The (010) surface of CoCuGeSi (Pmn21) (11.3 Å film) was studied in PBE, where its surface energy γ equals 1.40 J/m^2.

monoclinic RbBSe₃ (P2₁/c) was studied in HSE06@PBE, where its computed electronic band gap equals 2.52 eV.